Computed values

Hf(NMe2)4 adsorbed on bare Ni(100), coverage 1.04 per nm², intact
functional: r2SCAN+rVV10
shortest Hf(adsorbate)-Ni(surface) bond length: 2.56 Å
shortest N(adsorbate)-Ni(surface) bond length: 2.01 Å
largest change in d(Hf–N) from the free to the adsorbed molecule: 0.189 Å
largest change in d(C–H) from the free to the adsorbed molecule: 0.033 Å
largest change in d(C–N) from the free to the adsorbed molecule: 0.024 Å